interstitial hydrogen near the interface between amorphous HfO2 and the underlying amorphous In3GaZn2O8, 6.2 Å into the amorphous HfO2 from interface 2, bonded to 1 O at charge +1, bonded to 3 Hf at charge -1 by HISS (remark: one site in one model; one charge is only metastable; the same calculation in HSE06 missed its lab check) -> transition level above valence band of amorphous In3GaZn2O8 (+1/-1) 4.49 eV
oxygen vacancy with incorporated nitrogen near the interface between amorphous Al2O3 and the amorphous In3GaZn2O8 beneath it, 0.6 Å into the amorphous In3GaZn2O8 from interface 2 by TASK (remark: one site in one model; a metastable level in HSE06; includes a wider rearrangement of the stack; the same calculation in HSE06 missed its lab check) -> transition level above valence band of amorphous In3GaZn2O8 (+3/+2) 1.05 eV